| Compound | Symmetry | Case | Functional | Remark | Result | experimental value |
|---|---|---|---|---|---|---|
| CuTi2O2(PO4)2 | P2_1/c | (001)-oriented surface, Ti-terminated, with O beneath, from the bulk band edges | r2SCAN meta-GGA | - | electron affinity 4.0 eV | - |
| Mg8Ga | I4/mmm | (301) surface, ending in Mg8Ga over Mg8Ga | r2SCAN meta-GGA | - | work function 3.8 eV | - |
| moissanite-6H (silicon carbide) | - | aluminum substituting for silicon, 2a site at (0, 0, 0) | DD-RSH-CAM | further charges may be stable | zero phonon line (electron capture at charge 0) 2.46 eV; relaxation energy (electron capture at charge 0) 0.33 eV; mean phonon energy (electron capture at charge 0) 87 meV; lower bound on the Huang Rhys factor (electron capture at charge 0) 3.8; classical barrier to nonradiative capture (electron capture at charge 0) 3.38 eV; emission peak if radiative (electron capture at charge 0) 2.12 eV | - |
| Sb | Pm-3m | (110) surface, ending in Sb over Sb | r2SCAN+rVV10 | - | surface energy 0.5 J/m² | - |
| La6In2CO | Fm-3m | (111) surface, ending in half a plane of O over La3In | r2SCAN meta-GGA | - | outer atoms move out from slab middle (O) -0.58 Å | - |
| Ag2ZnSiTe4 | I-4 | aluminum substituting for silicon | r2SCAN+rVV10 with HSE06 band edges | - | transition level above valence band (0/-1) 0.04 eV; transition level below conduction band (0/-1) 1.51 eV | - |
| BaLaAgSe2S | Cmcm | selenium vacancy, in the growth limit that most favours this defect | r2SCAN+rVV10 with HSE06 band edges | further charges may be stable | formation energy with Fermi level at valence band top (charge +2) 0.32 eV; formation energy with Fermi level at valence band top (charge +1) 1.36 eV; formation energy with Fermi level at valence band top (charge 0) 2.81 eV | - |
| hafnium tungstate | P-3m1 | - | r2SCAN+rVV10 | - | volume 15 Å³ per atom | - |
| Ag2P2O7 | C2/m | (001) surface, ending in half a plane of Ag over 2 O | r2SCAN meta-GGA | - | tensile surface stress averaged over directions -0.7 N/m | - |
| aluminum oxychloride | Pca2_1 | (010)-oriented surface, Cl-terminated, with Al beneath, from the bulk band edges | r2SCAN+rVV10 | - | ionization energy 8.4 eV | - |
| PrSbTe | P4/nmm | - | r2SCAN+rVV10 | - | volume 30 Å³ per atom | - |
| rock-salt ZnO | Fm-3m | (100) surface, ending in ZnO over ZnO, from the bulk band edges | HSE06 hybrid DFT | - | electron affinity 3.3 eV | ZnO (P63mc): electron affinity 4.5 eV |